Calculated properties

Compound	Space group	Case	Method	Remark	Result
Ca3La4	I4/mmm	(101) surface, 11.1 Å film	DFT (r2SCAN)	-	WF 2.83 eV
CdZnI$_{4}$	No. 115	-	DSH	-	calculated maximum bandgap in the neighbourhood of the Fermi energy 4.244 eV; calculated E$_{gap}$ (HOMO-LUMO) 4.244 eV
Hf$_{3}$WO$_{8}$	No. 3	-	DFT (r2SCAN)	-	density of electronic states g(E) within roughly 0.4 eV on either side of the Fermi level 0.505 states/eV per atom
LiAuP2	Cc	-	DFT (PBEsol)	-	calculated E$_{gap}$ (HOMO-LUMO) 0.111 eV
Ga7P6As	Cm	Te substituting for P (site 4 of 6), 1 in 12	OFR2	doubtful: it includes the strain energy of another functional's geometry	substitution energy 1.54 eV
Sc$_{5}$ZrAu$_{4}$ (110) surface	No. 123	9.4 Å thick film	HISS	-	calculated E$_{gap}$ 0.00 eV
LaYIn6	P4/mmm	Sr substituting for La, 1 in 4	DFT-LDA	-	density of electronic states g(E) within roughly 0.4 eV on either side of the Fermi level 0.486 states/eV per atom
MoBr$_{3}$	No. 59	iodine incorporated on the bromine sublattice (site 1 of 4), 1 out of 24	DFT (r2SCAN)	-	M$_{tot}$ per cell 0.000 Bohr magnetons; largest on-site spin moment 2.054 Bohr magnetons
Cu3SbSe4	I-42m	-	DFT (PBEsol)	-	density of electronic states g(E) within roughly 0.4 eV on either side of the Fermi level 0.388 states/eV per atom
Li$_{3}$Cu$_{2}$O$_{4}$	No. 12	-	AM05	-	magnetic moment 0.00 Bohr magnetons per atom
WMoSSe3	R3m	neutral W vacancy, 24-atom cell	HSE06+D3(BJ)	doubtful: the moment doesn't fit the electron count, so bands are partly filled on this k-mesh	calculated E$_{gap}$ (HOMO-LUMO) 0.000 eV; M$_{tot}$ per cell 1.5 Bohr magnetons; largest on-site spin moment 0.132 Bohr magnetons
TiGe$_{2}$ (0001) surface	No. 180	11.3 Å thick film	DFT (r2SCAN)	-	⟨d$_{NN}$⟩ 2.632 Å; geometric slab thickness excluding atomic radii 9.162 Å; shortest interatomic contact 2.604 Å